Simulation summary

| Formula | Symmetry | System | Functional | Remark | Result |
|---|---|---|---|---|---|
| trigonal Th2N2Se(11-20) surface | P-3m1 | 4.0 Å film | MACE-MPA-0 (machine-learned potential) | - | surface energy 1.04 J/m2 |
| trigonal In5GaAs6 | P3m1 | neutral vacancy on the In sublattice (site 1 of 5), 36-atom cell | r2SCAN | - | mean outward shift of the defect site's first shell of neighbours -0.320 Å; largest shift of a host atom 0.339 Å |
| UGeO4 | I41/a | (001) surface, 11.0 Å film | r2SCAN | - | electron affinity 4.34 eV |
| rhombohedral Fe3Co4 | R-3m | Co-site Mn (site 2 of 2), 1 in 16 | r2SCAN | - | density of states within about 0.4 eV of the Fermi level 0.480 states/eV per atom; spin polarisation near the Fermi level -47.15 %; net spin moment of the cell 65.5 μB; largest spin moment on one atom 3.288 μB |
| orthorhombic Mo2IrPt5 | Amm2 | - | MACE-MPA-0 (machine-learned potential) | - | bulk modulus 285 GPa |
| trigonal Ti3NbZn8 | P3m1 | Zn-site Ni (site 1 of 4), 1 in 24 | r2SCAN | - | density of states within about 0.4 eV of the Fermi level 0.563 states/eV per atom; spin polarisation near the Fermi level -17.22 %; net spin moment of the cell 13.77 μB; largest spin moment on one atom 1.192 μB |
| tetragonal ordered Mg0.5Cd0.5GeP2 | I-4 | Cd-site Ag, 1 in 5 | MS-B86bl | doubtful: the moment doesn't fit the electron count, so bands are partly filled on this k-mesh | net spin moment of the cell 0.750 μB; largest spin moment on one atom 0.108 μB |
| Al2PAs | R-3m | neutral As vacancy, 32-atom cell, from the pure elements | PBEsol+D3(BJ) | doubtful: it includes the strain energy of another functional's geometry | defect formation energy 1.55 eV |
| monoclinic ordered Ge0.25Si0.75 | Pm | Ge-site As (next to 4 Si), 1 in 8 | PET-MAD-S 1.6 (machine-learned potential) | - | substitution energy 0.07 eV |
| triclinic Ti4CO5 | P-1 | Ti-site Hf (next to 1 C and 5 O), 1 in 12 | HSE06 | doubtful: it includes the strain energy of another functional's geometry | substitution energy -0.18 eV |
| tetragonal SrMg6Al2 | P4/mmm | Sr-site Y, 1 in 4 | MS0 | - | substitution energy -0.05 eV |
| La5Ag3 | P4/mmm | (110) surface, 10.6 Å film | PBEsol | - | density of states within about 0.2 eV of the Fermi level 1.259 states/eV per atom |
| monoclinic Cu2Ge3O8 | C2/m | - | PBEsol | not the ground state | largest spin moment on one atom 0.626 μB |
| monoclinic Ga2Te2Se | Cc | - | PET-OMat-S+D3(BJ) (machine-learned potential) | - | transverse speed of sound in a polycrystal 1.865 km/s; elastic Debye temperature 200.4 K |
| tetragonal Mg3TiCo4 | P4/mmm | - | PBEsol | - | density of states within about 0.4 eV of the Fermi level 1.155 states/eV per atom |
| trigonal Mg3Pb3P2TeO14 | P321 | P-site As, 1 in 4 | TM | doubtful: it includes the strain energy of another functional's geometry | substitution energy 3.83 eV |
| orthorhombic Y5Ir2Ga | Fmmm | - | LDA | - | density of states within about 0.4 eV of the Fermi level 0.960 states/eV per atom |
| tetragonal ZrAu | P4/mmm | - | SCAN+rVV10 | - | density of states within about 0.2 eV of the Fermi level 0.998 states/eV per atom; mean Fermi velocity 5.490 10⁵ m/s |
| tetragonal LaTaGe | P4/nmm | Ge-site Ga, 1 in 8 | HSE06 | doubtful: it includes the strain energy of another functional's geometry | substitution energy 0.93 eV |
| tetragonal Ba2ScO4(100) surface | I4/mmm | 10.3 Å film | WC | doubtful: it includes the strain energy of another functional's geometry | surface energy 0.87 J/m2 |
| B2 Mo0.5W0.5 | - | - | HSE06 | - | density of states within about 0.4 eV of the Fermi level 0.362 states/eV per atom; shear modulus (Hill average) 158.7 GPa; Young's modulus (Hill average) 406.9 GPa; energy of mixing from Mo and W in the Im-3m structure -18.36 meV/atom; Poisson's ratio (Hill average) 0.282; longitudinal speed of sound in a polycrystal 5.925 km/s |
| tetragonal CaMgLa2(110) surface | P4/mmm | 8.5 Å film | HSE03+SOC | - | calculated band gap 0.00 eV |
| monoclinic ordered GaP0.5As0.5(010) surface | P2_1/m | 17.6 Å film | PBEsol | - | surface energy 0.82 J/m2 |
| orthorhombic gallium vanadate | Pnc2 | - | PBEsol | - | bulk modulus 191 GPa |